{"formula": "amorphous indium gallium oxide with an atomic In:Ga ratio of 1:1", "case": "O atom (neighbours Ga at 1.96 Å (which has 5 O), In at 2.11 Å (6 O), In at 2.19 Å (6 O), In at 2.27 Å (5 O); 2.09 Å from the defect) at an O vacancy (charge 0; the missing O was bonded to 2 In and 2 Ga; nearest metals Ga at 1.3 Å, In at 1.9 Å, In at 2.2 Å, Ga at 2.6 Å and Ga at 3.6 Å)", "xc": "HSE06 ΔSCF on r²SCAN geometries", "remark": "not checked against measurements; a learned potential made the glass", "O 1s chemical shift in binding energy, referenced to the average of all O sites in the defect-free film [eV]": -0.28}
{"formula": "HfZrO4", "sg": "P-1", "case": "cobalt interstitial defect, ordered alloy", "xc": "r²SCAN with HSE06 band edges", "remark": "a lower state may be missing; less sure for a partly filled d or f shell; a charge may not be stable; an unsure finite-size correction; the carriers may be the host's own; the host's gap may be too narrow", "(3+/4+) transition level above the valence band [eV]": 0.23, "(3+/4+) transition level below the conduction band [eV]": 5.14}
{"formula": "Hf_Ti in TiSi(210) (Si/Ti-terminated, site depth 3.1 Å)", "case": "axes b < c < a", "xc": "BEEF-vdW on rescaled rev-vdW-DF2 geometries", "remark": "the same calculation in rev-vdW-DF2 missed its lab check on pure metals", "reaction energy ΔE for host + Hf(s) → Hf-substituted host + Ti(s) [eV]": 0.01, "E_seg (vs. equivalent site 5.1 Å deep, negative when this site is preferred) [eV]": -0.09}
{"formula": "Ru(CH2CHCHCH2)(CO)3* → Ru(CH2CHCHCH2)(CO)2* + CO* on NH/Ru(0001) (NH precoverage = 7.5 nm⁻²)", "case": "in-plane cell area 1.59 nm²", "xc": "RPBE//rev-vdW-DF2", "remark": "a ligand is bound by another atom than usual; the layer has a lower arrangement that the search missed; the reactant is unbound in this method, so this means little", "forward activation barrier from the adsorbed reactant [eV]": 0.08}
{"formula": "bare Pd(111)", "case": "F atom (in F2N; bonded to N; one of 2 alike) of reacted NF3 (split into F2N (on Pd) and F (on Pd)), coverage 0.95 per nm²", "xc": "r²SCAN on r²SCAN+rVV10 geometries", "remark": "other products may be lower", "atoms-in-molecules (AIM) charge on F in the ground state [e]": -0.35, "atoms-in-molecules (AIM) charge on F with the core vacancy present and its charge counted [e]": 0.12, "screening electrons gained by the adsorbate with the core hole (Bader count, which overstates charge transfer)": 0.64}
{"formula": "InGaZnO4", "sg": "P2/m", "case": "N on O's site next to Si on Ga's site, with its cations ordered, on the O site with 2 Ga + 2 Zn neighbours at a mean 2.03 Å, net spin 0 μB at charge +2 and 1 μB at charge +1, in a metastable form at charge +2", "xc": "HISS", "remark": "a lower electronic state was found; from an extrapolated curve; such values missed their lab check", "reorganisation energy λ for q = +1, starting at the q = +2 equilibrium geometry [eV]": 5.23}
{"formula": "reaction Ir(cod)(Cp)* → Ir(cyclo[CCHCHCHCH])(cod)* + H* on Ir(211) precovered with 5.5 H per nm²", "case": "1.82 nm² cell, cod: 1,5-cyclooctadiene", "xc": "harmonic transition-state theory on rev-vdW-DF2", "remark": "this method missed its lab check on clean surfaces' barriers; an adsorbate's ring lies on the surface, and has nearly left its metal; the barrier may be far too high, as the path may not begin at the reactant's lowest pose; may be too fast, as any rise to the separated fragments isn't counted", "log10 of the forward rate coefficient in s⁻¹ at 200 °C": 9.6, "log10 of the forward rate coefficient in s⁻¹ at 300 °C": 10.1, "log10 of the forward rate coefficient in s⁻¹ at 400 °C": 10.5}
{"formula": "baddeleyite-type HfO2", "case": "interstitial oxygen complexed with substitutional niobium on the hafnium site, -2 charge state, S = 1/2, symmetry close to C1", "xc": "PBEsol on HSE06 geometries", "spin population summed over all Hf atoms [electrons]": 0.06, "spin population summed over all Nb atoms [electrons]": 0.70, "spin population summed over all O atoms [electrons]": 0.23}
{"formula": "Sc–N bond cleavage in ScCl2(H2O)-NHSc(OH)2(H2O) (a cluster model of ScN) by HCl in aqueous solution", "case": "route starting with metal binding of the new group, in 1 M pre-associated etchant with 3 extra explicit solvent waters", "xc": "LC-ωPBE-D3(BJ)/SMD//B3LYP-D4", "remark": "this method missed its lab check; the metal has fewer neighbors than in many solids, so may react far more easily than its film; the metal may hold too few waters; ωB97M-V's barriers on metals are below measured ones; forms with a further bridge, which can be much lower, were left out", "overall free-energy barrier ΔG‡ (25 °C, largest climb from the reactants or any earlier minimum) [kJ/mol]": 66.1, "lg(k/s⁻¹) per bond from Eyring theory at 25 °C and c(preassociated etchant) = 1 mol/L": 1.2}
{"formula": "gaseous SiH3(CH2Ph)", "case": "name: (benzyl)silane", "xc": "G0W0@ωB97X-D3(BJ)//ωB97X-D3(BJ)", "binding energy of occupied level 1, counted from the highest, with levels of like energy grouped [eV]": 8.8, "binding energy of occupied level 2, counted from the highest, with levels of like energy grouped [eV]": 9.2, "binding energy of occupied level 3, counted from the highest, with levels of like energy grouped [eV]": 11.6, "binding energy of occupied level 4, counted from the highest, with levels of like energy grouped [eV]": 12.1, "binding energy of occupied level 5, counted from the highest, with levels of like energy grouped [eV]": 12.1, "binding energy of occupied level 6, counted from the highest, with levels of like energy grouped [eV]": 12.4}
{"formula": "thermal ALD of Rh on Rh(211) from Rh(EtCp)(chd), then O3, then H2", "case": "doses: 10 Pa for 2 s then 100 Pa for 10 s then 100 Pa for 10 s, with 5 s purges, chd: 1,3-cyclohexadiene", "xc": "a mean-field microkinetic model on RPBE//rev-vdW-DF2 (worse than guessing on published processes)", "remark": "this model missed its lab check; every site acts as a step edge in the model; the precursor already loosens a ligand as it lands; the model has no sink for the precursor's carbon, so any that stays limits growth; no sign that the precursor is stable; saturation is unsure, as dense layers rebuild the surface; near this end, growth that counts as self-limited may still rise with the dose", "maximum deposition temperature within the ALD window, scanned from 50 to 400 °C [°C]": 175}
{"formula": "surface decomposition of CH3CHCH* to CH3CCH* + H* on the Al termination of NiAl(100)", "xc": "harmonic transition-state theory on r²SCAN+rVV10//rev-vdW-DF2", "remark": "the same calculation in rev-vdW-DF2 missed its lab check on barriers", "log10 of the forward rate coefficient in s⁻¹ at 200 °C": 10.3, "log10 of the forward rate coefficient in s⁻¹ at 300 °C": 10.8, "log10 of the forward rate coefficient in s⁻¹ at 400 °C": 11.2, "log10 kb (s⁻¹ per site, unit coverages) at 300 °C": 7.1}
{"formula": "Ga7AlAs8", "sg": "F-43m", "case": "substitutional titanium on the gallium site, ordered alloy, 24g site, 4 As neighbours at a mean 2.46 Å", "xc": "HSE06", "remark": "this method missed its lab check", "maximum stable charge state [e]": 1, "lowest stable defect charge state [e]": -1}
{"formula": "gas-phase ligand-exchange reaction GeH4 + Al(CH3)2Cl → GeH3Cl + AlH(CH3)2", "xc": "transition-state theory with Eckart tunneling on r²SCAN-D4//ωB97X-D3(BJ)", "remark": "not checked against measurements", "decadic logarithm of the reaction rate constant in cm³ per molecule per second at 100 °C in the high-pressure limit": -27.0, "decadic logarithm of the reaction rate constant in cm³ per molecule per second at 200 °C in the high-pressure limit": -24.1, "decadic logarithm of the reaction rate constant in cm³ per molecule per second at 300 °C in the high-pressure limit": -22.2, "decadic logarithm of the reaction rate constant in cm³ per molecule per second at 400 °C in the high-pressure limit": -20.8}
{"formula": "bare TiN(100)", "case": "Si atom (in CH3Cl2Si; bonded to C and 2 Cl, and to Ti of the surface) of reacted SiMeCl3 (split into CH3Cl2Si (on Ti) and Cl (on Ti)), coverage 0.86 per nm²", "xc": "PBEsol ΔSCF on r²SCAN+rVV10 geometries", "remark": "its lab check passed, but had no case like this; other products may be lower", "BE(Si 2p3/2) relative to the Fermi edge with single-line experimental calibration [eV]": 101.17}
{"formula": "HfSiO4", "sg": "I41/amd", "case": "La on Hf's site next to interstitial H, charge +2, spin 1, about C1 symmetry, nucleus: O with 1 Si at 1.66 Å and 2 Hf at 2.20 to 2.31 Å, 7.76 Å from the atom with the most spin", "xc": "PBEsol on HSE06 geometries", "remark": "the defect's images may have set the spin's place", "¹⁷O isotropic hyperfine coupling constant [MHz]": -19.1, "¹⁷O dipolar hyperfine coupling T (A∥ = a_iso + 2T) [MHz]": -27.9, "Voronoi spin population of the atom [electrons]": 0.349}